{"formula": "MgCrF5", "sg": "C2/c", "case": "spins up-down-up-down", "xc": "r2SCAN", "magnetic moment [μB/atom]": 0.00}
{"formula": "TiMnIrPt", "sg": "Pmmm", "case": "on the lattice of TiMnCoPt", "xc": "PBEsol", "magnetic moment [μB/atom]": 0.53}
{"formula": "SmAg2Ge2", "sg": "I4/mmm", "case": "-1% biaxial strain in the (001) plane", "xc": "PBEsol", "magnetic moment [μB/atom]": 1.14}
{"formula": "Hf4Fe4Cu2Rh2AlIn3", "sg": "Fmm2", "case": "+0.5% biaxial strain in the (001) plane", "xc": "HSE06", "magnetic moment [μB/atom]": 0.33}
{"formula": "Sc₃Cu₄", "sg": "I4/mmm, no. 139", "case": "(001) biaxial strain, ε_∥ = +1.6%, ε_⊥ = 0", "xc": "HISS", "magnetic moment [μB/atom]": 0.13}
{"formula": "H₄MnAs₃NS₆", "sg": "R3, no. 146", "xc": "PBEsol", "magnetic moment [μB/atom]": 0.33}
{"formula": "Mg₆MnAs₂", "sg": "P6̄2m, no. 189", "case": "uniaxial strain ε = +0.75% along [0001]", "xc": "PBEsol+SOC", "magnetic moment [μB/atom]": 0.40}
{"formula": "Co₂Pd₃Ni₃", "sg": "Pmmm, no. 47", "xc": "GAM", "magnetic moment [μB/atom]": 0.91}